Simulation summary

- Dy15AsO24 (#146): r²SCAN (remark: 4f moments left out) net magnetic moment μ 0.00 μB/atom
- TaSeS (C2): r2SCAN+rVV10 net magnetic moment μ 0.00 μB/atom
- BiScO4 (P2/c): r²SCAN net magnetic moment μ 0.00 μB/atom
- MgIr2S4 (#227): r²SCAN net magnetic moment μ 0.00 μB/atom
- NaSr2CoN3 (#11): r²SCAN net magnetic moment μ 0.00 μB/atom
- PbBi4Ge5O18 (P1): r2SCANh net magnetic moment μ 0.00 μB/atom
- SrIrAl (#129): r2SCAN+rVV10 net magnetic moment μ 0.00 μB/atom
- Er3RhB4 (#47): r²SCAN (remark: 4f moments left out) net magnetic moment μ 0.00 μB/atom
- Pt17Te31 (#156): r2SCAN+rVV10 net magnetic moment μ 0.00 μB/atom
- MgHf2ZnAl8 (#47): r²SCAN net magnetic moment μ 0.00 μB/atom
- Zr2NbO2N3 (#63): HSE06 net magnetic moment μ 0.00 μB/atom
- Sc3CO2 (#71): r²SCAN net magnetic moment μ 0.00 μB/atom
- CoNi3Pd2 (C2/m): r²SCAN net magnetic moment μ 0.83 μB/atom
- Sr4CaO5 (P2/m): r²SCAN net magnetic moment μ 0.00 μB/atom
- MgNiPt4Zn4 (#11): r²SCAN net magnetic moment μ 0.00 μB/atom
- Ca14SnGe17O48 (#1): r²SCAN net magnetic moment μ 0.00 μB/atom